Computed values

When monoclinic lithium aluminum gallium oxide Li3AlGa2O6 [C2/m] is calculated with RPA@r²SCAN (remark: doubtful: it includes the strain energy of another functional's geometry), the ΔE_mix vs. R-3m LiAlO2 and R-3m LiGaO2 is 6.666 meV atom⁻¹. We ran DFT (r2SCAN) on monoclinic lithium aluminum gallium oxide Li3Al2GaO6 [C2/m] (remark: doubtful: it includes the strain energy of another functional's geometry) and found that its ΔE_mix vs. R-3m LiAlO2 and R-3m LiGaO2 is 8.527 meV atom⁻¹.